crystal & system & method & remark & result \\
\hline
bare Cu(111) & reaction HfCp(NMe2)3 → C11H22HfN3* + H* (by C-H scission; HfCp(NMe2)3 = (cyclopentadienyl)tris(dimethylamido)hafnium) at a full inhibitor layer of pivalic acid (bound by tBuCOOH → C5H9O2* + ½ H2; 3.4 per nm²), less one molecule per cell,, 1.48 nm² cell & r2SCAN+rVV10 & not checked against measurements; an unconfirmed saddle; the inhibitors move aside, over an unknown barrier & saddle-point energy relative to the isolated reactants 0.14 eV; ΔE‡ (from the adsorbed state) 1.46 eV; inhibitor-induced shift in transition-state energy (inhibited minus uninhibited surface, each at its best site) 0.78 eV \\
clean TiN(100) & reaction MoOF4 → MoOF3* + F* at a full inhibitor layer of acetic acid (bound by AcOH → C2H3O2* + ½ H2; 5.6 per nm²), less one molecule per cell,, 1.78 nm² supercell & optB88-vdW//r2SCAN+rVV10 & not checked against measurements & saddle-point energy relative to the isolated reactants -2.50 eV; ΔE‡ (from the adsorbed state) 0.63 eV; inhibitor-induced shift in transition-state energy (inhibited minus uninhibited surface, each at its best site) 1.05 eV; E(adsorbed products) − E(separated reactants) -2.57 eV \\
amorphous Si3N4 with 4.3 NH2 and 4.3 NH per nm² & reaction [C2H3O2]* + RuCp2 → C5H5* + [C2H3O2]Ru(C5H5) (RuCp2 = bis(cyclopentadienyl)ruthenium) at a full inhibitor layer of acetic acid (bound by AcOH + NH2* → C2H3O2* + NH3; 4.3 per nm²), less one molecule per cell,, 1.16 nm² cell & rev-vdW-DF2//r2SCAN+rVV10 & not checked against measurements; from a constrained structure, not a true saddle; its edge-sharing tetrahedra may be unusually reactive; one patch of a glass that a learned potential made; the slab has a lower form & saddle-point energy relative to the isolated reactants 4.04 eV; ΔE‡ (from the adsorbed state) 4.72 eV \\
clean Ru(0001) & reaction [C5H6O2]H* + Ti(NMe2)4 → [C5H6O2]Ti(NMe2)3* + HNMe2 (Ti(NMe2)4 = tetrakis(dimethylamido)titanium) at a full inhibitor layer of acetylacetone (enol) (bound by Hacac → C5H7O2* + ½ H2; 2.5 per nm²), less one molecule per cell,, 1.57 nm² supercell & r2SCAN+rVV10 & not checked against measurements & saddle-point energy relative to the isolated reactants -1.06 eV; E(adsorbed products) − E(separated reactants) -1.32 eV; reaction energy from the separated reactants to the separated products -1.32 eV \\
amorphous HfO2 surface with an OH density of 6.7 nm⁻² & reaction [C11H19O2]* + HfCl4 → Cl* + [C11H19O2]HfCl3* at a full inhibitor layer of 2,2,6,6-tetramethyl-3,5-heptanedione (enol) (bound by Hthd + OH* → C11H19O2* + H2O; 1.7 per nm²), 1.19 nm² supercell & ωB97M-V//r2SCAN+rVV10 & not checked against measurements; an unconfirmed saddle; one patch of a glass that a learned potential made & saddle-point energy relative to the isolated reactants -0.60 eV; ΔE‡ (from the adsorbed state) -0.05 eV \\
organosilicate glass (SiCOH) with CH2 as a quarter of its bridges (modelled as Si32C16O48H32) & reaction Si-C + HF → Si-F + H-C of one molecule with one Si-C bond, at one 1.86 Å bond picked for a low transition state, with the attacked Si bonded to 2 O and 2 C, and the leaving C to 2 H and 2 Si at angles of 105°, 106° and 126° to the bond & rev-vdW-DF2 on r2SCAN+rVV10 geometries & barely checked against measurements; the glass is a bond-switching model; probably about 0.2 eV too low, to judge by coupled cluster on molecules & energy of the activated complex relative to the free gas and the bare glass 1.20 eV; reaction barrier measured from the molecule's most stable state beside the bond 1.56 eV \\
clean Mo(110) & reaction Mo(PhEt)2 → C16H19Mo* + H* (by C-H scission; Mo(PhEt)2 = bis(ethylbenzene)molybdenum) at a full inhibitor layer of (dimethylamino)trimethylsilane (bound by SiMe3(NMe2) → SiC5H14N* + ½ H2; 2.0 per nm²), 1.54 nm² supercell & optB88-vdW//r2SCAN+rVV10 & not checked against measurements; a structure isn't fully relaxed; an unconfirmed saddle & saddle-point energy relative to the isolated reactants 0.57 eV; inhibitor-induced shift in transition-state energy (inhibited minus uninhibited surface, each at its best site) 3.44 eV \\
clean W(110) & reaction HfCp(OMe)3 → Hf(C5H5)(OMe)2* + OMe* (HfCp(OMe)3 = (cyclopentadienyl)trimethoxohafnium) at a full inhibitor layer of (dimethylamino)trimethylsilane (bound by SiMe3(NMe2) → SiC5H14N* + ½ H2; 2.0 per nm²), 1.48 nm² supercell & r2SCAN+rVV10 & not checked against measurements; from a constrained structure, not a true saddle; its electronic state is in doubt; the inhibitors move aside, over an unknown barrier & saddle-point energy relative to the isolated reactants 1.35 eV; ΔE‡ (from the adsorbed state) 2.05 eV; inhibitor-induced shift in transition-state energy (inhibited minus uninhibited surface, each at its best site) 4.66 eV \\
glassy SiO2 of low density & reaction Si-O + HF → Si-F + H-O of one molecule with one Si-O bond, lowest located in a site search for this bond type & rev-vdW-DF2 on r2SCAN+rVV10 geometries & barely checked against measurements; the glass is a bond-switching model; probably about 0.2 eV too low, to judge by coupled cluster on molecules; the attacked bond doesn't fully break & energy of the activated complex relative to the free gas and the bare glass 0.35 eV \\
amorphous Al2O3 with 7.2 OH per nm² & reaction MoCl5 → MoCl4* + Cl* at a full inhibitor layer of methanesulfonic acid (bound by MeSO3H + OH* → CH3SO3* + H2O; 3.6 per nm²), less one molecule per cell,, 1.11 nm² cell & rev-vdW-DF2//r2SCAN+rVV10 & not checked against measurements; an unconfirmed saddle; one patch of a glass that a learned potential made; the slab has a lower form & saddle-point energy relative to the isolated reactants -0.39 eV; ΔE‡ (from the adsorbed state) 0.52 eV; inhibitor-induced shift in transition-state energy (inhibited minus uninhibited surface, each at its best site) 1.02 eV \\
borophosphosilicate glass with three B and two P to 14 Si (modelled as Si28B6P4O75) & reaction Si-O + HF → Si-F + H-O of one molecule with one Si-O bond, at one 1.61 Å bond picked as typical, with the attacked Si bonded to 4 O, and the leaving O to 2 Si at an angle of 150° to the bond & PBE0-D3(BJ) on r2SCAN+rVV10 geometries & barely checked against measurements; the glass is a bond-switching model; probably about 0.2 eV too low, to judge by coupled cluster on molecules & energy of the activated complex relative to the free gas and the bare glass 1.14 eV; reaction barrier measured from the molecule's most stable state beside the bond 1.51 eV \\
W native oxide, modeled as a-WO3 with 4.1 OH/nm² & reaction [C2H3O2]* + Hf(NMe2)4 → NMe2* + [C2H3O2]Hf(NMe2)3 (Hf(NMe2)4 = tetrakis(dimethylamido)hafnium) at a full inhibitor layer of acetic acid (bound by AcOH + OH* → C2H3O2* + H2O; 3.4 per nm²), 1.46 nm² supercell & rev-vdW-DF2//r2SCAN+rVV10 & not checked against measurements; from a constrained structure, not a true saddle; may be too low, as electrons probably enter the slab's coarsely sampled conduction band; one patch of a glass that a learned potential made & saddle-point energy relative to the isolated reactants 0.48 eV; ΔE‡ (from the adsorbed state) 1.86 eV \\